According to r2SCAN meta-GGA, the (111) surface of Tb3InN (Pm-3m) (ending in N over Tb3In) has a work function φ of 4.16 eV.

According to r2SCAN meta-GGA, the (100) facet of AlY5 (P4/mmm) (top layer Y2Al, then 3 Y and, on the other side, top layer 3 Y, then Y2Al) has a surface energy γ̄ (mean of top and bottom surfaces) of 1.16 J m⁻² and an average isotropic surface stress (positive = tensile) of 0.9 N/m.